Calculated properties

1. ScNi4Cd (space group No. 216): SOGGA density of states within about 0.4 eV of the Fermi level 0.822 states/eV per atom
2. Ta3NbMoS10 (space group R3m), neutral S vacancy (site 4 of 10), 45-atom cell, from the pure elements: DFT-r2SCAN (remark: doubtful: it includes the strain energy of another functional's geometry) formation energy 2.7 eV
3. TiNb2Ru3 (space group No. 123): DFT-PBEsol density of states within about 0.2 eV of the Fermi level 0.957 states/eV per atom, shear modulus (Hill average) 79.67 GPa, Young's modulus (Hill average) 216.0 GPa, elastic constant C11 366.4 GPa, elastic constant C12 182.5 GPa, elastic constant C13 201.1 GPa
4. HgP2 (space group No. 33), (100) face, 9.8-Å-thick slab: DFT-HSE06 calculated band gap 1.8 eV